First-principles data

rev-vdW-DF2 gives the band of the O-H stretch of weakly hydrogen-bonded OH bonded to two Al (2 modes per cell) at the reacting site after the step O-H* + SiMe3(NMe2) → O-SiMe3* + HNMe2 on hydroxylated α-Al2O3(0001) surface with 15.3 bridging OH groups per nm² (1.4 nm² cell) (remark: such values missed their lab check in r2SCAN+rVV10; the product may have lower forms) a harmonic wavenumber (intensity-weighted mean) of 3727 cm-1. rev-vdW-DF2 predicts that the band of the symmetric C-H stretch of CH3 bonded to O (2 modes per cell) at the reacting site after the step O-H* + SiPh(OMe)3 → O-SiPh(OMe)2* + MeOH on SiO2 (amorphous, surface OH: 4.1 nm⁻²) (1.5 nm² cell) (remark: such values missed their lab check in r2SCAN+rVV10; one small patch, and a learned potential made the glass; the product may have lower forms) has a harmonic wavenumber (intensity-weighted mean) of 2922 cm-1. RPBE at r²SCAN's lattice gives Bi on Si's site next to interstitial C in diamond cubic Si [Fd-3m] (charge +1, Cs symmetry, local vibrational mode: the 2nd highest of 3, mainly a stretch of Si-C) a harmonic wavenumber (64-site cell, one k-point) of 914 cm-1. PBEsol at r²SCAN's lattice predicts that B on Si's site next to Si on N's site in β-Si3N4 [P63/m] (charge +2, C1 symmetry, local vibrational mode: the 2nd highest of 2, in a phonon gap) (remark: its lab check passed, but had no case like this; may lie within the host's longitudinal optical band) has a harmonic wavenumber of 768 cm-1. r2SCAN gives In on Hf's site next to Si on Hf's site in monoclinic HfO2 [P21/c] (charge -1, C1 symmetry, local vibrational mode: the 2nd highest of 2, mainly a stretch of O-Si) (remark: its lab check passed, but had no case like this; may lie within the host's longitudinal optical band) a harmonic wavenumber of 862 cm-1, a harmonic wavenumber (³⁰Si in place of ²⁸Si at the defect's Si) of 856 cm-1 and a harmonic wavenumber (¹⁸O in place of ¹⁶O at an O 1.66 Å from the defect's Si) of 838 cm-1.